We ran DFT (PBEsol) on WCu (P4/mmm, no. 123) (-3% biaxial strain in the (001) plane, other dimensions held) and found that its frequency of the lowest Γ-point optical mode (negative values denote imaginary frequencies) is 169.3 cm-1.
When Cs2Sb2Fe2O7 (P-3m1, no. 164) is calculated with PBE+U, the largest single-site spin moment (m_max) is 4.170 μ_B.
When L12 Fe3Pt (+2% biaxial strain in the (001) plane, other dimensions held) is calculated with DFT (PBEsol), the density of electronic states g(E) within roughly 0.2 eV on either side of the Fermi level is 1.097 states/eV per atom, the Fermi-surface average of vF is 2.830 10⁵ m/s, the spin polarization ratio near the Fermi energy is -70.10 % and the largest single-site spin moment (m_max) is 2.734 μ_B. Experiment gives unstrained Fe3Pt (ordered fcc, Pm-3m) an ordered moment of 2.7 μB (for Fe).
When In2Ga2SiO8 (C2/m, no. 12) is calculated with MACE-MPA-0 (machine-learned potential), the bulk modulus is 143 GPa.
When Zn5Se4Te (I-4m2, no. 119) (+4.5% shear strain between [110] and [001]) is calculated with revTPSS, the calculated bandgap energy is 1.14 eV.
We ran DFT (PBEsol) on ZrSi2N4 (R3m, no. 160) (+3.6% biaxial strain in the (0001) plane, other dimensions held) (remark: doubtful) and found that its calculated bandgap energy is 1.98 eV.
When PbSiC2 (R3m, no. 160) (-3% biaxial strain in the (0001) plane) is calculated with CHGNet 0.3.0+D3(BJ) (machine-learned potential), the atomic volume is 13.3 Å³ per atom.
When GeSi7 (Amm2, no. 38) (+1% biaxial strain in the (100) plane, other dimensions held) is calculated with GFN1-xTB (tight binding) (remark: doubtful: the gap is so narrow that the bands may be inverted), the electron effective mass is 0.29 m_e.
When W5GeSi2 (Ima2, no. 46) (+2.4% biaxial strain in the (100) plane) is calculated with DFT (PBEsol), the a is 4.859 Å, the lattice parameter b is 9.891 Å, the c-axis length is 9.903 Å, the density is 14.62 g cm⁻³, the average nearest-neighbour interatomic distance is 2.544 Å and the distance from tungsten to the closest atom in its first coordination shell is 2.430 Å.
When Ba2TiSnO6 (P4/mmm) (+4.5% uniaxial strain along [110]) is calculated with LAK (remark: doubtful), the hole conductivity effective mass (directional harmonic mean) is 1.220 m_e.
We ran DFT (PBEsol) on CuGaO2 (R-3m, no. 166) (on the lattice of CuInO2) and found that its density of electronic states g(E) within roughly 0.2 eV on either side of the Fermi level is 0.275 states/eV per atom and its Fermi-surface average of vF is 1.196 10⁵ m/s.
When LaBiAl2O6 (R32) (+1% biaxial strain in the (0001) plane) is calculated with HSE06@PBE, the calculated direct gap Eg,dir is 3.943 eV.
We ran DFT (PBEsol) on Fe2Pt3Co3 (P4mm, no. 99) (+2.4% biaxial strain in the (001) plane) and found that its density of electronic states g(E) within roughly 0.2 eV on either side of the Fermi level is 0.929 states/eV per atom, its spin polarization ratio near the Fermi energy is -45.64 %, its largest single-site spin moment (m_max) is 2.930 μ_B and its mean in-plane stress (negative in compression) is 5.878 GPa.
When LiNbO2 (P63/mmc, no. 194) (at 1.5 GPa) is calculated with DFT (r2SCAN), the calculated direct gap Eg,dir is 1.852 eV.
When CdPbSSe (R3m, no. 160) (on the lattice of CdHgSSe) is calculated with PW91, the calculated direct gap Eg,dir is 1.508 eV.
We ran DFT (PBE) on MgZnTe2 (P3m1) (-1% biaxial strain in the (0001) plane) and found that its relative change in the (0001) interplanar spacing is 0.641 %.